formula	case	theory	remark	result
AlN	Al-site vacancy paired with a Zn atom occupying an Al lattice site, total spin moment of 2 μB in the 0 charge state and 3 μB in the -1 charge state	HISS	the spin is unsure; may be a broken-symmetry spin state; such values missed their lab check	emission width at 0 K (hole capture at charge -1) 0.58 eV
InP	P-on-In antisite, total spin moment of 0 μB in the +2 charge state and 1 μB in the +1 charge state	DFT-r2SCAN	such barriers missed their lab check, and real ones can be far lower	Marcus capture barrier (electron capture at charge +2) 0.00 eV; Marcus capture barrier (hole capture at charge +1) 0.10 eV
gaseous MgCp(vinyl)	name: (cyclopentadienyl)(vinyl)magnesium	CCSD(T)//ωB97X-D3(BJ)	not checked against measurements; the ion is at best metastable	adiabatic electron affinity -0.03 eV; anion vertical detachment energy 0.50 eV
polar o-HfO2 with 6.25% of the cations replaced by La and 1.56% of the O sites left vacant as compensation	(001) film, in-plane biaxial strain 0%, a single quasi-random Hf30La2O63 configuration	DFT (LDA)	not checked against measurements	mean static permittivity (at fixed strain) 22.0; static permittivity normal to the film (at fixed strain) 22.6; mean optical permittivity 5.14; static permittivity along the long axis a (at fixed strain) 19.8; static permittivity along b (at fixed strain) 23.6; static permittivity along the polar axis c (at fixed strain) 22.6